Calculated properties

With PBEsol, with HSE06's band energies, we obtain for chalcopyrite BeGeAs₂ a percentage of hole resistivity due to acoustic phonon scattering (rounded to the nearest 5%) of 15 %, a hole transport relaxation time τh of 150 fs, a hole mobility μh along the tetragonal, trigonal or hexagonal c axis of 660 cm2/V·s, a hole mobility μh along the most favorable axis, calculated with full matrix elements of 800 cm2/V·s, a magnitude of the thermoelectric power α for hole doping of 10¹⁸ cm⁻³ within that model of 360 μV K⁻¹ and a valence-band DOS mass m*_DOS based on HSE06 band energies of 0.41 mₑ.
Calculations on NaLiAs2S4 (space group P1) with PBEsol, with HSE06's band energies yield a percentage of hole resistivity due to acoustic phonon scattering (rounded to the nearest 5%) of 10 %, a hole transport relaxation time τh of 9 fs, a hole mobility μh along the most favorable axis, calculated with full matrix elements of 22 cm2/V·s, a magnitude of the thermoelectric power α for hole doping of 10¹⁸ cm⁻³ within that model of 540 μV K⁻¹, a valence-band DOS mass m*_DOS based on HSE06 band energies of 1.42 mₑ and a p-type weighted mobility μp(md*/m0)^(3/2) of 30 cm2/V·s.